At the AM05 level, Sc4C3 (space group I-43d) (remark: doubtful: the gap is so narrow that the bands may be inverted) shows a hole mass (harmonic mean over directions) of 0.116 m_e. According to rVV10, a 2D form of ordered TlOCl0.5Br0.5 (space group Pmm2) (2-layer-thick film) (remark: doubtful) has a hole mass (harmonic mean over directions) of 1.790 m_e. According to r2SCAN meta-GGA, magnesium azide (space group Fddd) (remark: doubtful) has a hole mass (harmonic mean over directions) of 3.294 m_e. According to TASK, CsTlTe (space group P3m1) has a hole mass (harmonic mean over directions) of 1.520 m_e. At the rVV10 level, AsSeCl (space group C2/m) shows a hole mass (harmonic mean over directions) of 0.669 m_e, a shear modulus (Hill average) of 11.66 GPa, a Young's modulus (Hill average) of 30.75 GPa and a Poisson's ratio (Hill average) of 0.318. At the DFT (PBEsol) level, K2CdGeSeS3 (space group Cm) shows a hole mass (harmonic mean over directions) of 0.786 m_e and an energy of mixing from K2CdGeSe4 and K2CdGeS4 in the I-42m structure of 3.551 meV/atom. According to DFT-LDA, NaAuBr2 (space group R-3m) (remark: doubtful) has a hole mass (harmonic mean over directions) of 1.548 m_e. At the DFT (PBEsol) level, CsRbCd2OSe2 (space group P-1) shows a hole mass (harmonic mean over directions) of 0.580 m_e and an energy of mixing from Cs2Cd2OSe2 and Rb2Cd2OSe2 in the C2/m structure of 1.946 meV/atom. At the r2SCAN meta-GGA level, Li2BaSiSTe2Se (space group Cm) shows a hole mass (harmonic mean over directions) of 0.763 m_e, a shear modulus (Hill average) of 15.75 GPa, a Young's modulus (Hill average) of 40.31 GPa, a highest zone-centre vibration of the computed cell of 498.2 cm⁻¹, an energy of mixing from Li2BaSiSSe3 and Li2BaSiSTe3 in the Cm structure of 6.751 meV/atom and a Poisson's ratio (Hill average) of 0.280. At the r2SCAN+rVV10 level, ordered AlTeCl0.5I0.5 (space group P1) shows a hole mass (harmonic mean over directions) of 0.692 m_e. According to rev-vdW-DF2, In2Ga4Te3SSe2 (space group Cm) has a hole mass (harmonic mean over directions) of 0.705 m_e and an energy of mixing from InGa2Te2Se and InGa2S2Se in the Cm structure of 14.26 meV/atom. According to rVV10, a 2D form of GeBiTe3 (space group P-31m) (2-layer-thick film) has a hole mass (harmonic mean over directions) of 0.464 m_e. According to TASK, CuAuAl2Se4 (space group I-4) has a hole mass (harmonic mean over directions) of 0.722 m_e. At the r2SCAN+D3(BJ) level, a 2D form of Mo3S3SeTe2 (space group Cm) (1-layer) shows a hole mass (harmonic mean over directions) of 6.304 m_e. According to r2SCAN meta-GGA, Ga2AlBAs4 (space group Cm) has a hole mass (harmonic mean over directions) of 0.172 m_e. At the DFT-LDA level, a 2D form of boron monoselenide (space group P-3m1) (3-layer-thick film) shows a hole mass (harmonic mean over directions) of 2.680 m_e. According to mBEEF, Ba2Mg2SiGe (space group Pmc21) has a hole mass (harmonic mean over directions) of 0.240 m_e and an energy of mixing from BaMgSi and BaMgGe in the Pnma structure of 0.613 meV/atom. According to DFT (PBEsol), Zn8N4H3F (space group C222) has a hole mass (harmonic mean over directions) of 0.417 m_e. At the TASK level, ordered TaPtAl0.25In0.75 (space group P-43m) shows a hole mass (harmonic mean over directions) of 0.262 m_e. According to DFT-LDA, Cs2CaSe2 (space group Ibam) has a hole mass (harmonic mean over directions) of 1.119 m_e. According to DFT (PBEsol), Rb2SrCr2O8 (space group R-3m) (remark: doubtful) has a hole mass (harmonic mean over directions) of 2.758 m_e. According to r2SCAN meta-GGA, Cs2NH5 (space group Cm) has a hole mass (harmonic mean over directions) of 1.284 m_e. At the rev-vdW-DF2 level, BiSbSeTe2 (space group Cm) (remark: doubtful: the gap is so narrow that the bands may be inverted) shows a hole mass (harmonic mean over directions) of 0.117 m_e. According to DFT-LDA, ordered Al2Se0.5S2.5 (space group Cm) has a hole mass (harmonic mean over directions) of 0.726 m_e and an energy of mixing from Al2S3 and Al2Se3 in the Cmc21 structure of 11.17 meV/atom.